Simulation summary

rVV10+U gives a 2D form of PuBr3-type NdBr3 (1L) a magnetic moment of 0.8 μB per atom.